Calculations on triclinic C₆H₄FNO₂ (P-1) (at a pressure of 1.5 GPa) with HSE06+D3 yield a cell parameter a of 3.588 Å, a unit-cell edge length b of 5.484 Å, a unit cell dimension c of 13.63 Å, a density of 1.782 g cm⁻³, an average nearest-neighbor distance of 1.165 Å and a F-site bond distance averaged over the first neighbor shell of 1.344 Å.
With GGA-PBEsol, we obtain for RuPd3Ge2Si2 (P4mm) a cell parameter a of 3.342 Å, a unit cell dimension c of 10.30 Å, a density of 8.969 g cm⁻³, an average nearest-neighbor distance of 2.481 Å, a shortest Pd–neighbor distance in the first coordination shell of 2.469 Å and a longest Pd–X distance (X = first-shell neighbor) of 2.959 Å.
Calculations on rhombohedral Sr₂CoGe (R3m) with r²SCAN yield a cell parameter a of 4.148 Å, a unit cell dimension c of 24.82 Å, a density of 4.131 g cm⁻³, an average nearest-neighbor distance of 2.788 Å, a shortest Sr–neighbor distance in the first coordination shell of 3.181 Å and a longest Sr–X distance (X = first-shell neighbor) of 3.183 Å.
Calculations on monoclinic ScRhCoSi₂ (C2) with r²SCAN yield a cell parameter a of 5.480 Å, a unit-cell edge length b of 16.39 Å, a unit cell dimension c of 5.550 Å, a density of 6.043 g cm⁻³, an average nearest-neighbor distance of 2.393 Å and a lattice angle β of the conventional cell of 119.6 °.
Calculations on triclinic C₆F₈O₄ (P-1) (at a pressure of 3 GPa) with rVV10 yield a cell parameter a of 4.259 Å, a unit cell dimension c of 9.233 Å, a density of 2.585 g cm⁻³, an average nearest-neighbor distance of 1.317 Å, a shortest C–neighbor distance in the first coordination shell of 1.203 Å and a longest C–X distance (X = first-shell neighbor) of 1.478 Å.
Calculations on rhombohedral In₇P₂As₄Sb (R3m) (at a pressure of 4 GPa) with r²SCAN yield a cell parameter a of 4.235 Å, a unit cell dimension c of 72.83 Å, a density of 5.669 g cm⁻³ and an average nearest-neighbor distance of 2.572 Å.
Calculations on tetragonal Fe₂Ni₉As (P4/mmm) (at a pressure of 5 GPa) with GGA-PBEsol yield a cell parameter a of 3.481 Å, a unit cell dimension c of 10.44 Å, a density of 9.382 g cm⁻³, an average nearest-neighbor distance of 2.444 Å, a shortest Ni–neighbor distance in the first coordination shell of 2.440 Å and a longest Ni–X distance (X = first-shell neighbor) of 2.493 Å.
Calculations on trigonal Ta₂Sn₃S₆Se₄ (P3m1) (at a pressure of 1 GPa) with r²SCAN+rVV10 yield a cell parameter a of 3.595 Å, a unit cell dimension c of 29.70 Å, a density of 6.128 g cm⁻³, an average nearest-neighbor distance of 2.562 Å, a shortest Sn–neighbor distance in the first coordination shell of 2.550 Å and a longest Sn–X distance (X = first-shell neighbor) of 2.649 Å.